When CaLu3Se4 (#65) (lattice fixed to that of CaLa3Se4) is calculated with r2SCAN, the bulk modulus B is 24 GPa.
We ran r2SCAN on CaV3O8 (#12) and found that its lattice parameter a is 8.502 Å, its b is 5.584 Å, its lattice parameter c is 6.756 Å, its density is 3.323 g/cm³, its average nearest-neighbor distance is 1.780 Å and its conventional-cell β is 90.10 °.
We ran r2SCAN on Hg2SeTe (#24) and found that its density is 7.769 g/cm³, its average nearest-neighbor distance is 2.715 Å, its lattice parameter a is 6.379 Å, its b is 6.400 Å and its lattice parameter c is 25.45 Å.
When Pd2CuSn4 (R-3m) (+2% biaxial strain in the (11-20) plane) is calculated with PBEsol, the density of states within about 0.2 eV of the Fermi energy is 0.382 states/eV per atom, the strain-induced change in total energy is 5.579 meV/atom and the average in-plane stress (tensile positive) is 2.057 GPa.
When Zr2TiV6Mn3 (#71) is calculated with r2SCAN+rVV10, the density of states within about 0.4 eV of the Fermi energy is 0.990 states/eV per atom.
We ran r2SCAN+rVV10 on RuPtGe2Si2 (#166) and found that its density of states within about 0.2 eV of the Fermi energy is 0.405 states/eV per atom.
When MoVTe4 (#164) ((0001) biaxial strain, ε = -1%) is calculated with r2SCAN+rVV10, the (0001) out-of-plane strain is 0.551 %.
We ran PBEsol on Rb2LiAsF6 (#225) and found that its ΔE_f is -2.56 eV per atom.
We ran MS-PBEl on SrCu3Al2 (#191) and found that its density of states within about 0.2 eV of the Fermi energy is 0.521 states/eV per atom.
When RbBe4As3 (#123) is calculated with HSE06, the ΔE_f is -0.34 eV per atom.
We ran r2SCAN on BaSrLaFeO6 (F-43m) (remark: not the ground state) and found that its ΔE_f is -2.65 eV per atom.
When Bi3SbTe6 (R-3m) (at 6 GPa) is calculated with HSE06, the computed E_g^dir is 0.412 eV.
We ran PET-MAD-S 1.6 (machine-learned potential) on Sc4AgZn2Al (C2/m) (C2/m order) and found that its bulk modulus B is 74 GPa.
When double perovskite Sr2AlNbO6 is calculated with LDA (remark: doubtful), the harmonic mean of the directional hole effective masses is 1.137 m_e.
When SrAuSi2 (#63) is calculated with HSE06, the ΔE_f is -0.42 eV per atom.
When SiGe3 (#115) is calculated with LDA, the minimum optical phonon frequency ω_min at the Γ point (imaginary modes negative) is 84.45 cm-1.
When HfZr3Sb2As2 (#156) is calculated with r2SCAN+SOC (remark: doubtful), the density of states within about 0.2 eV of the Fermi energy is 0.247 states/eV per atom.
When Cs4Rb4ZnHgBi4 (C2/m) (at 1.5 GPa) is calculated with r2SCAN+D3(BJ), the average volume per atom is 47.3 Å^3/atom.
We ran r2SCAN on BiSbSe3 (#8) and found that its total energy with respect to the P21/m-ordered phase is -2.920 meV/atom.
We ran PBEsol on CaMgAu4 (#216) and found that its density of states within about 0.2 eV of the Fermi energy is 0.542 states/eV per atom.
We ran PBEsol on AuCd2AlTe4 (#121) and found that its average volume per atom is 31.8 Å^3/atom.
When TaNb3Co2Si4 (C2) is calculated with r2SCAN, the lattice parameter a is 6.167 Å, the b is 7.761 Å, the lattice parameter c is 6.168 Å, the density is 8.200 g/cm³, the average nearest-neighbor distance is 2.400 Å and the conventional-cell β is 108.8 °.
We ran r2SCAN on LuCoC2 (#129) and found that its average volume per atom is 10.7 Å^3/atom.
When LuBiC3N6 (R3) is calculated with LAK (remark: doubtful), the harmonic mean of the directional hole effective masses is 1.963 m_e.